First-principles data

r2SCAN+U, at the ground state's structure predicts that SrAl2S4 [No. 66] has an estimated depth of the Ce³⁺ 5d level below the conduction band edge of 1.86 eV.
r2SCAN+rVV10 predicts that VWSe4 [P-6m2] (remark: the magnetic order is undecided) has a magnetization M of 0.17 μB per atom.